1. MgCN2 (magnesium cyanamide) [Pnnm, no. 58]: derived from the RPA on the volume (on r2SCAN's orbitals) RPA mass density 2.56 g/cm^3
2. HfCoPdSn [F-43m]: r2SCAN+rVV10 shear modulus of elasticity 55 GPa, E-modulus 147 GPa
3. Hf2TiNi9(0001) slab [R-3m, no. 166], no spin: r2SCAN γ_surf 2.32 J m⁻²
4. Ni(SCN)2 [C2/m]: HSE06 calculated direct gap E_g^dir 3.29 eV